First-principles data

tantalum niobium carbide (Ta7NbC8) (P2/m), Si substituting for C (site 4 of 4), substituted fraction x = 1/16 | r2SCAN+SOC (remark: doubtful: it includes the strain energy of another functional's geometry) | substitution energy 3.9 eV
hafnium nitride (HfN) (P63/mmc), neutral C interstitial, 36-atom supercell, N-rich conditions | HSE06 hybrid DFT (remark: doubtful: it includes the strain energy of another functional's geometry) | formation energy 4.8 eV
Rb2Zn2OS2 (C2/m), neutral vacancy on the S sublattice, simulation box of 28 atoms | r2SCAN meta-GGA | calculated widest gap near the Fermi level 1.551 eV | calculated gap between filled and empty levels 1.551 eV
silver tantalum fluoride (AgTaF6) (P42/mcm), Cl substituting for F (site 1 of 2), substituted fraction x = 1/24 | MS-PBEl (remark: doubtful: it includes the strain energy of another functional's geometry) | substitution energy 2.2 eV
WCuAl intermetallic (P3112), (0001) slab, slab thickness = 10.6 Å | r2SCAN meta-GGA | work function 4.6 eV
BaFe2Al9 intermetallic (P6/mmm), Pt substituting for Fe, substituted fraction x = 1/4 | MACE-MPA-0 (machine-learned potential) | substitution energy -1.5 eV
Ti2RuNi2Al5 intermetallic (P4/mmm), (110) slab, slab thickness = 8.2 Å | SevenNet-0 (machine-learned potential) | surface energy 1.6 J/m2
alpha-V2O5, Al substituting for vanadium, substituted fraction x = 1/8 | N12 | net spin moment of the cell 2 μB | largest spin moment on one atom 1.323 μB
LaYInGa intermetallic (P4mm), (110) slab, slab thickness = 5.2 Å | DFT-LDA | density of states within about 0.2 eV of the Fermi level 0.945 states/eV per atom
Zn2SeTe (R3m), neutral Te antisite on the Zn site (next to 3 Se and 1 Te), 28-atom supercell, referenced to the pure elements | DFT (PBEsol) | formation energy 2.8 eV
YHOS (P21/m), (010) surface, 7.7 Å film | SCAN+rVV10 (remark: doubtful: it includes the strain energy of another functional's geometry) | surface energy 0.9 J/m2
scandium hafnium nitride (ScHfN2) (R-3m), (11-20) slab, slab thickness = 9.5 Å | r2SCAN meta-GGA | calculated band gap 0.0 eV